Calculated properties

HBr-adsorbed InP(110) (surface density 0.7 HBr nm⁻², no preadsorbed species), cell area 1.47 nm² by r²SCAN+rVV10 (remark: from a provisional projection) => mean H-P ICOHP (added H bonded to 1 P) -6.44 eV, mean H-P bond order ICOBI (added H bonded to 1 P) 0.96